{"compound": "tetragonal HfCo2Si2", "space_group": "#139", "system": "point defect Fe(Co), 10% Fe substitution", "method": "PBEsol", "lattice constant a [Å]": 3.700, "lattice constant c [Å]": 9.484, "mean distance from the doped site to its 4 nearest neighbours [Å]": 2.207, "change in volume per atom [%]": 0.205}
{"compound": "monoclinic AlSc4N5", "space_group": "#12", "method": "PBEsol", "lattice constant a [Å]": 10.30, "lattice constant b [Å]": 3.111, "lattice constant c [Å]": 7.618}
{"compound": "LaIBr", "space_group": "P-6m2", "method": "PBE+D3(BJ)", "lattice constant a [Å]": 4.159, "lattice constant c [Å]": 14.34}
{"compound": "SrRuO3", "space_group": "Imma", "method": "PBE", "lattice constant a [Å]": 5.573, "lattice constant b [Å]": 7.885, "lattice constant c [Å]": 5.667}
{"compound": "rhombohedral Sn2PbAu2Mg", "space_group": "#160", "system": "point defect Ge(Sn) (3-fold site), 12.5% Ge substitution", "method": "PBEsol", "lattice constant a [Å]": 4.566, "lattice constant c [Å]": 23.90, "mean distance from the doped site to its 3 nearest neighbours [Å]": 2.658, "change in volume per atom [%]": -1.181}
{"compound": "tetragonal AgInTe2", "space_group": "#113", "method": "PBE", "lattice constant a [Å]": 7.332, "lattice constant c [Å]": 4.444, "density [g/cm³]": 6.645, "mean distance to the nearest neighbour [Å]": 2.894, "shortest distance between two atoms [Å]": 2.862, "measured": "AgInTe2 (chalcopyrite, I-42d): density 6.12 g/cm³ (X-ray)"}
{"compound": "B27 TiSi", "system": "point defect Nb(Ti), 12.5% Nb substitution", "method": "PBE", "lattice constant a [Å]": 6.530, "lattice constant b [Å]": 3.658, "lattice constant c [Å]": 5.020, "mean distance from the doped site to its 7 nearest neighbours [Å]": 2.650, "change in volume per atom [%]": 0.452}
{"compound": "rhombohedral AlInSc3N5", "space_group": "#160", "system": "point defect Hg(Al), 1-in-4 replacement", "method": "LDA", "lattice constant a [Å]": 3.159, "lattice constant c [Å]": 37.91, "mean distance from the doped site to its 6 nearest neighbours [Å]": 2.301, "change in volume per atom [%]": 2.490}
{"compound": "rhombohedral Mg3CaO8", "space_group": "#148", "system": "point defect Sr(Mg), 1-in-12 replacement", "method": "LDA", "lattice constant a [Å]": 6.990, "lattice constant c [Å]": 8.603, "mean distance from the doped site to its 6 nearest neighbours [Å]": 2.415, "change in volume per atom [%]": 2.778}
{"compound": "hexagonal SiO2", "space_group": "#182", "system": "point defect B(Si), 1-in-12 replacement", "method": "PBEsol", "lattice constant a [Å]": 4.992, "lattice constant c [Å]": 8.499, "mean distance from the doped site to its 4 nearest neighbours [Å]": 1.452, "change in volume per atom [%]": -3.781}
{"compound": "monoclinic Zr3Hf3N4O6", "space_group": "#8", "method": "r²SCAN", "lattice constant a [Å]": 10.53, "lattice constant b [Å]": 4.045, "lattice constant c [Å]": 10.60, "β of the conventional cell [°]": 90.39}
{"compound": "orthorhombic GaSbSeTe2", "space_group": "#44", "method": "PBEsol", "lattice constant a [Å]": 4.132, "lattice constant b [Å]": 5.990, "lattice constant c [Å]": 21.43, "density [g/cm³]": 6.582, "mean distance to the nearest neighbour [Å]": 2.890, "mean distance from Se to its 6 nearest neighbours [Å]": 3.009}
{"compound": "rhombohedral Ga3BP4", "space_group": "#160", "method": "PBE", "lattice constant a [Å]": 3.732, "lattice constant c [Å]": 36.86}
{"compound": "B2 NiAl", "space_group": "Pm-3m", "method": "LDA", "lattice constant a [Å]": 2.837, "density [g/cm³]": 6.229, "mean distance to the nearest neighbour [Å]": 2.457, "shortest distance between two atoms [Å]": 2.457, "measured": "a = 2.881 Å (B2), density 5.9 g/cm³ (298 K)"}
{"compound": "orthorhombic NiPdSi2", "space_group": "#31", "system": "point defect Fe(Pd), 1-in-8 replacement", "method": "r²SCAN", "lattice constant a [Å]": 3.347, "lattice constant b [Å]": 5.362, "lattice constant c [Å]": 5.879, "mean distance from the doped site to its 10 nearest neighbours [Å]": 2.493, "change in volume per atom [%]": -1.726}
{"compound": "orthorhombic AlGa3N4", "space_group": "#26", "system": "point defect Sn(Al), 1-in-4 replacement", "method": "PBE", "lattice constant a [Å]": 3.232, "lattice constant b [Å]": 11.20, "lattice constant c [Å]": 5.267, "mean distance from the doped site to its 4 nearest neighbours [Å]": 2.108, "change in volume per atom [%]": 3.784}
{"compound": "tetragonal AgTi2", "space_group": "#139", "method": "PBEsol", "lattice constant a [Å]": 2.883, "lattice constant c [Å]": 11.93, "measured": "a = 2.95 Å (MoSi2 type (C11b))"}
{"compound": "PdAuSn8", "space_group": "C222", "method": "PBE", "lattice constant a [Å]": 6.622, "lattice constant b [Å]": 11.77, "lattice constant c [Å]": 6.540, "density [g/cm³]": 8.168, "mean distance to the nearest neighbour [Å]": 2.839, "shortest distance between two atoms [Å]": 2.825}
{"compound": "X1-La2SiO5", "system": "point defect In(Si), 1-in-4 replacement", "method": "PBEsol", "lattice constant a [Å]": 9.481, "lattice constant b [Å]": 7.487, "lattice constant c [Å]": 6.993, "mean distance from the doped site to its 4 nearest neighbours [Å]": 2.036, "change in volume per atom [%]": 2.735}
{"compound": "rhombohedral SnSiC2", "space_group": "#160", "method": "PBEsol", "lattice constant a [Å]": 3.322, "lattice constant c [Å]": 16.38, "density [g/cm³]": 5.434, "mean distance to the nearest neighbour [Å]": 1.950, "mean distance from Sn to its 4 nearest neighbours [Å]": 2.122}
{"compound": "hexagonal MoWSe4", "space_group": "#187", "system": "point defect As(Se) (next to 3 W), 1-in-16 replacement", "method": "r²SCAN+D3(BJ)", "lattice constant a [Å]": 3.312, "lattice constant c [Å]": 12.85, "mean distance from the doped site to its 3 nearest neighbours [Å]": 2.518, "change in volume per atom [%]": -0.795}
{"compound": "Ga2SeS", "space_group": "P-6m2", "system": "Cd substituting for Ga (next to 1 Ga and 3 Se), 1 in 16", "method": "PBE+D3(BJ)", "lattice constant a [Å]": 3.727, "lattice constant c [Å]": 15.33, "mean distance from the doped site to its 4 nearest neighbours [Å]": 2.574, "change in volume per atom [%]": -0.274}
{"compound": "monoclinic Sn2Pb3S4Se", "space_group": "#8", "system": "point defect Ga(Sn) (next to 3 S and 3 Se), 1-in-6 replacement", "method": "PBE", "lattice constant a [Å]": 7.289, "lattice constant b [Å]": 4.215, "lattice constant c [Å]": 17.43, "mean distance from the doped site to its 6 nearest neighbours [Å]": 2.901, "change in volume per atom [%]": -1.469}
{"compound": "rhombohedral GaInSc2O6", "space_group": "#146", "method": "r²SCAN", "lattice constant a [Å]": 5.301, "lattice constant c [Å]": 14.21}
{"compound": "SbFeSe3", "space_group": "R3", "method": "PBEsol", "lattice constant a [Å]": 6.733, "lattice constant c [Å]": 16.92}
{"compound": "tetragonal TiZrN2", "space_group": "#123", "method": "PBE", "lattice constant a [Å]": 3.152, "lattice constant c [Å]": 4.436}
{"compound": "hexagonal MoWN2", "space_group": "#194", "system": "point defect C(N), 1-in-16 replacement", "method": "PBEsol", "lattice constant a [Å]": 2.843, "lattice constant c [Å]": 11.38, "mean distance from the doped site to its 6 nearest neighbours [Å]": 2.157, "change in volume per atom [%]": 0.198}
{"compound": "trigonal GaAlNAs", "space_group": "#156", "system": "point defect Ge(Al) (4-fold site), 12.5% Ge substitution", "method": "PBEsol", "lattice constant a [Å]": 3.565, "lattice constant c [Å]": 11.92, "mean distance from the doped site to its nearest neighbour [Å]": 1.943, "change in volume per atom [%]": 0.836}
{"compound": "BP", "system": "sheet", "method": "r²SCAN", "lattice constant a [Å]": 3.201, "height between the outermost atoms [Å]": 0.000}
{"compound": "trigonal TiHfSe4", "space_group": "#164", "system": "point defect Cl(Se) (next to 3 Hf), 6.25% Cl substitution", "method": "r²SCAN+D3(BJ)", "lattice constant a [Å]": 3.631, "lattice constant c [Å]": 12.22, "mean distance from the doped site to its 3 nearest neighbours [Å]": 2.632, "change in volume per atom [%]": -1.028}
{"compound": "rhombohedral Ge3Si3N8", "space_group": "#146", "method": "r²SCAN", "lattice constant a [Å]": 9.364, "lattice constant c [Å]": 5.749}
{"compound": "InY2AlN4", "space_group": "P3m1", "method": "PBEsol", "lattice constant a [Å]": 3.597, "lattice constant c [Å]": 10.98, "density [g/cm³]": 5.070, "mean distance to the nearest neighbour [Å]": 2.084, "shortest distance between two atoms [Å]": 1.845}